{"compound": "Sc2RuCo", "space_group": "P4/mmm, no. 123", "method": "BEEF-vdW", "V/N [Å³/atom]": 16}
{"compound": "ordered Si0.5Ge0.5", "space_group": "P6_3mc, no. 186", "method": "PET-OMat-S (machine-learned potential)", "V/N [Å³/atom]": 22}